At the HSE06 level, La$_{3}$Li$_{3}$Bi$_{2}$Sb$_{2}$ in I-4 (remark: doubtful: it includes the strain energy of another functional's geometry) shows a mixing energy relative to La$_{3}$Li$_{3}$Bi$_{4}$ and La$_{3}$Li$_{3}$Sb$_{4}$ in the I-43d structure of 2.742 meV per atom.
At the vdW-DF-cx level, Ru2Rh3Pt2 in C2/m shows a DOS within ~0.4 eV of E$_{F}$ of 1.236 states/eV per atom.
According to r2SCAN, Na$_{2}$Li$_{2}$ZrS$_{3}$O in Cm has an enthalpy of formation of -1.86 eV atom⁻¹.
At the PBEsol level, the YFe$_{4}$Ge$_{2}$(100) surface in P4$_{2}$/mnm (7.1 Å thick film) shows a DOS within ~0.2 eV of E$_{F}$ of 0.943 states/eV per atom, a spin polarization near the Fermi level of -16.65 % and a maximum local spin moment of 1.967 μB.
At the HSE12s level, the Hf$_{2}$WTiC$_{4}$(11-20) surface in R3m (6.3 Å thick film) shows a work function Φ of 3.51 eV.
According to r²SCAN+D3(BJ), AgSO3 in C2/m has a mean atomic volume of 15.4 Å³ per atom.
At the HSE06 level, Pt2AuZn in P4/mmm shows a DOS within ~0.4 eV of E$_{F}$ of 0.297 states/eV per atom.
According to PBEsol+DMFT, the (100) surface of MgNb2Ir2 in P4/mbm (3.8 Å film) has a maximum long-time d-shell magnetic moment in the paramagnetic phase of 0.246 μB, a largest instantaneous d-electron local moment of 1.737 μB and a quasiparticle mass enhancement factor m*/m$_{b}$ of 1.123.
According to r2SCAN, a neutral Ti vacancy defect (Vac$_\text{Ti}$) (site 2 of 2) in Ti$_{2}$AlN in R3m (supercell size: 28 atoms) has an average outward movement of the atoms coordinating the defect site of 0.059 angstrom and a maximum host-atom displacement of 0.085 angstrom.
According to PBEsol, the (11-20) surface of Pt7Ni2 in P-31m (9.4 Å film) has a work function Φ of 5.50 eV.
At the r2SCAN level, the (110) surface of Y4ScAg5 in P4/mmm (7.4 Å film) shows a nearest-neighbor distance averaged over all atoms of 2.992 angstrom, a vertical distance between the film's topmost and bottommost nuclei of 5.133 angstrom and a smallest interatomic separation of 2.808 angstrom.
At the HSE12s level, the CaMgY$_{2}$(110) surface in P4/mmm (7.9 Å thick film) shows a DOS within ~0.2 eV of E$_{F}$ of 0.997 states/eV per atom.
At the HISS+SOC level, a (010) film of Li2PbO3 (about 14 Å thick) shows an ionization potential (IP) of 6.83 eV.
At the PBEsol level, the Ir$_{5}$CuAl$_{4}$(110) surface in P4/mmm (4.2 Å thick film) shows a DOS within ~0.2 eV of E$_{F}$ of 0.880 states/eV per atom.
At the r2SCAN level, Ag$_{6}$Cu$_{3}$Al$_{2}$In in C2/m shows an enthalpy of formation of 0.01 eV atom⁻¹.
At the LDA level, a neutral La vacancy defect (Vac$_\text{La}$) in LaScNi$_{4}$ in F-43m (24-atom cell, chemical potentials of the pure elements) (remark: doubtful: it includes the strain energy of another functional's geometry) shows a formation energy E$_{f}$ of 0.87 eV.